Simulation summary

AlN (P63mc), ordered alloy with Y on 1 of 2 Al sites, wurtzite structure, neutral AlYN2 cell of symmetry P3m1, Y fills whole (0001) planes by RPBE => lattice constant a_avg expressed for the parent unit cell 3.509 Å, mean c lattice constant per host cell 5.534 Å
Si (Fd3̄m, #227), ordered alloy formed by replacing 1 out of every 2 Si atoms with Ge, SiGe (F4̄3m), uncharged cell by DFT-PBEsol => lattice constant a_avg expressed for the parent unit cell 5.541 Å